| Compound | Space group | System | Functional | Remark | Result |
|---|---|---|---|---|---|
| ruthenium metal (Ru) | P6_3/mmc, #194 | Ti_Ru-C_i pair, 96-site supercell, 4.52 Å apart, sharing 1 host neighbour, C beside 6 Ru | r2SCAN | - | shortest C-Ru distance 1.99 Å |
| dissociative ionization of gas-phase IrBr(CO)2 by electron impact to give Ir(CO)2⁺ + Br + 2e⁻ | - | - | CCSD(T)//ωB97X-D3(BJ) | not checked against measurements; a ground state's spin is unsure | thermochemical threshold energy at 0 K 11.85 eV |
| one adsorbed Fe atom on an Ag(111) substrate | - | - | r2SCAN+rVV10 | - | distance to the nearest Ag atom (at the easiest hop's saddle) 2.53 Å; height above the clean surface's outermost atom (at the easiest hop's saddle) 1.89 Å; Bader charge (at the easiest hop's saddle) 0.35 e; magnitude of its Hirshfeld spin moment (at the easiest hop's saddle) 3.40 μB |
| polar orthorhombic (Pca21) Hf0.5Zr0.5O2 with Sc on 6.25% of the cation sites and compensating vacancies on 1.56% of the O sites | - | (001) film at 0% biaxial strain, one quasi-random Hf15Zr15Sc2O63 cell, uniform polarization reversal through the tetragonal structure | PBEsol | the same calculation in r2SCAN+rVV10 missed its lab check; real films switch at far lower fields | intrinsic coercive field from the path's steepest slope (forward) 11.6 MV/cm; intrinsic coercive field from the path's steepest slope (backward) 10.5 MV/cm |
| clean TiN(100) surface | - | MoOF4 adsorbed on a full inhibitor layer of aniline (bound by aniline → C6H6N* + ½ H2; 4.5 per nm²), less one molecule per cell,, 1.78 nm² cell | transition-state theory on optB88-vdW//r2SCAN+rVV10 | not checked against measurements; with estimated vibrations | Arrhenius activation energy of molecular desorption (400 °C) 3.11 eV; log10 of the rate constant of molecular desorption in s⁻¹ (250 °C) -11.6; log10 of the rate constant of molecular desorption in s⁻¹ (400 °C) -4.9; log10 of the rate constant of molecular desorption in s⁻¹ (550 °C) -0.7 |
| gas-phase ion-pair formation e⁻ + ZrF4(NMe3) → ZrF4⁻ + NMe3⁺ + e⁻ | - | - | PBE0-D3(BJ)//ωB97X-D3(BJ) | not checked against measurements | thermochemical threshold energy at 0 K 8.09 eV |
| AlCl(OH2) + Cl channel of gas-phase AlCl2(OH2) dissociation | - | - | r2SCAN-D4//ωB97X-D3(BJ) | not checked against measurements | bond dissociation energy at 0 K 3.85 eV |
| SF5⁻ + F dissociation channel of isolated SF6⁻ | - | - | ωB97M-V//ωB97X-D3(BJ) | not checked against measurements; unsure, as CCSD(T) disagrees; may be wrong, to judge by measurements | dissociation energy at 0 K 1.71 eV |
| polar o-HfO2 with 3.12% of the cations replaced by Ca and 1.56% of the O sites left vacant as compensation | - | (111) film at +1% biaxial strain, one quasi-random Hf31CaO63 cell, uniform polarization reversal with the polar and spacer layers swapping roles | LDA | not checked against measurements | energy of the reversed state relative to the start, with the dopants left in place 16.1 meV per formula unit; spontaneous polarization (half the charge switched along c) 51.0 μC/cm² |
| wurtzite AlN with 16.7% Zn and 16.7% Ti on the cation sublattice | - | (0001) film at +2% biaxial strain, one quasi-random Al32Zn8Ti8N48 cell, single domain | LDA | not checked against measurements | piezoelectric constant e33 2.54 C/m²; piezoelectric constant e31 -0.50 C/m²; piezoelectric constant e15 -0.16 C/m²; piezoelectric constant e31,f of a clamped film -1.93 C/m² |
| Si-N bond scission by aqueous HCl in Si(OH)3-NH2 (a model cluster for Si3N4) | - | 3 further explicit waters, etchant at 1 mol/L, its parts already together, an alternative to the lowest path found, direct path with no adduct | r2SCAN-D4/SMD//B3LYP-D4 | this method missed its lab check; ωB97M-V's Si-N barriers are far below those from measured etch rates | Gibbs energy barrier at 25 °C (largest rise from the reactants or any minimum reached first) 59.1 kJ/mol |
| gas-phase reaction [CaI2]2 → 2 CaI2 | - | - | a collision-limit estimate on ωB97M-V//PBE0-D3(BJ) | not checked against measurements | log10 of an upper bound on the high-pressure rate constant in s⁻¹ (200 °C) -3.7; log10 of an upper bound on the high-pressure rate constant in s⁻¹ (300 °C) 0.0; log10 of an upper bound on the high-pressure rate constant in s⁻¹ (400 °C) 2.6 |
| dissociative ionization of gas-phase BH2(OH) by electron impact to give BH(OH)⁺ + H + 2e⁻ | - | - | B2GP-PLYP-D3(BJ)//ωB97X-D3(BJ) | not checked against measurements | thermochemical threshold energy at 0 K 11.27 eV |
| Mg2Ga | P-62c | r2SCAN structure | LAK | - | ballistic conductance per area (across the (0001) plane) 0.437 ×10¹⁵ S/m²; ballistic conductance per area (across the (10-10) plane) 0.326 ×10¹⁵ S/m²; ballistic conductance per area (across the (11-20) plane) 0.324 ×10¹⁵ S/m²; ballistic conductance per area (across the (10-11) plane) 0.407 ×10¹⁵ S/m² |
| clean Rh(111) surface | - | N atom (in C2H6NSi; bonded to 2 C and Si) of reacted SiH3(NMe2) (split into C2H6NSi (on Rh) and 3 × H (on Rh)), coverage 1.01 per nm² | r2SCAN ΔSCF on r2SCAN+rVV10 geometries | its lab check passed, but had no case like this; other products may be lower | core-level N 1s binding energy (from the Fermi level, calibrated to one measured line) 398.31 eV |
| Cl diffusion in bulk Mo | - | - | PBEsol | the same calculation in r2SCAN missed its lab check | migration barrier of the Cl interstitial or interstitialcy 0.06 eV |
| Al in place of one Si atom 4.6 Å below the Si-terminated NiSi2(111) surface | - | - | RPBE on rescaled rev-vdW-DF2 geometries | the same calculation in rev-vdW-DF2 missed its lab check on pure metals | substitution energy (Al taken from solid Al, Si returned to solid Si) -0.74 eV |
| dissociative (e,2e) reaction of gas-phase NbO2F leading to neutral NbO2 and the F⁺ ion | - | - | CCSD(T)//ωB97X-D3(BJ) | not checked against measurements; some of this molecule's thresholds have a large triples correction | thermochemical threshold energy at 0 K 23.36 eV |
| bare Si(100) slab with p(2×2) dimer buckling | - | surface Si atom (bonded to 3 Si, and to Pt of the adsorbate; 0.2 Å below the adsorbate-free surface's top heavy atom) beside reacted Pt(MeCp)Me3 (split into C8H13Pt (on Si) and CH3 (on Si)), coverage 0.85 per nm² | r2SCAN ΔSCF on r2SCAN+rVV10 geometries | its lab check passed, but had no case like this; other products may be lower | core-level Si 2p3/2 binding energy (from the vacuum level of the adsorbate-free surface, calibrated to one measured line) 103.72 eV; core-level Si 2p3/2 binding-energy shift (relative to the substrate's own line) -0.52 eV; initial-state part of the Si 2p3/2 shift (relative to the substrate's own line) -0.47 eV; final-state (screening) part of the Si 2p3/2 shift (relative to the substrate's own line) -0.05 eV |
| substitutional defect (OH)_Se in an unsupported 2H-WSe2 monolayer | - | - | HSE06 | a lower bound, as the guest's own compounds aren't counted; not checked against measurements | formation energy when neutral (W-rich, with O from O2 gas and H from H2 gas) -0.84 eV; formation energy when neutral (Se-rich, with O from O2 gas and H from H2 gas) 0.13 eV |
| AlN:Mg,Ta (16.7 and 8.33 cat%, respectively), layered hexagonal structure with the layers fixed flat | - | clamped to the wurtzite phase's (0001) plane at 0% biaxial strain, one quasi-random Al36Mg8Ta4N48 cell | LDA | not checked against measurements | energy relative to the wurtzite film 281.9 meV per formula unit |
| amorphous InGaZnO4 of low density (5.53 g/cm³) | - | Zn atom (bonded to 4 O; 3.73 Å from the defect) at an O vacancy (charge +2; the missing O was bonded to 2 In and 1 Ga; nearest metals In at 2.2 Å, Ga at 2.3 Å, In at 2.4 Å, In at 3.3 Å and Ga at 3.6 Å) | HSE06 on r2SCAN geometries | such values missed their lab check; a learned potential made the glass | quadrupole coupling C_Q of ⁶⁷Zn 22.2 MHz |
| splitting of SiH2OCH3* into CH3O* and SiH2* on the NbSi2(10-12) surface with silicon as the outermost layer | - | - | r2SCAN+rVV10//rev-vdW-DF2 | the same calculation in rev-vdW-DF2 missed its lab check; the surface itself rearranges | activation barrier from the adsorbed reactant 0.17 eV |
| reaction 2 NiCp2(g) + SiHCl3(g) + 3 H2(g) → Ni2Si(s) + 4 CpH(g) + 3 HCl(g) | - | - | r2SCAN+rVV10//rev-vdW-DF2 | this method missed its lab check, putting depositions too far uphill | electronic reaction energy -0.33 eV; reaction free energy with each gas at 1 bar (200 °C) -0.97 eV; reaction free energy with each gas at 1 bar (300 °C) -1.16 eV; reaction free energy with each gas at 1 bar (400 °C) -1.34 eV |